PET-OMat-S (machine-learned potential) predicts that the neutral H_i defect in W2Ta2Se5Te3 [#156] (36-atom supercell, referenced to the pure elements) (remark: doubtful: it includes the strain energy of another functional's geometry) has a defect formation energy of -0.96 eV. SCAN predicts that LuLaB12 [#225] has a density of states within about 0.4 eV of the Fermi level of 0.127 states/eV per atom.